LuPt$_{2}$Si (Pnma)
functional: r2SCAN meta-GGA
RMS Fermi velocity v$_{F}$,rms: 4.29 10⁵ m/s